Calculated properties

Q: What does HSE06 give for a substitutional In atom next to a C interstitial in Si (charge 0, spin 1/2, about Cs symmetry, nucleus: C with 3 Si at 1.80 to 1.83 Å, part of the defect and with the most spin) (remark: sensitive to the k-mesh)?
A: The Voronoi spin population of the atom is 0.557 electrons, the net s-electron spin within the atom's projector augmented-wave sphere is 0.017 electrons and the p-projected spin magnetization within the atom's PAW sphere is 0.280 electrons.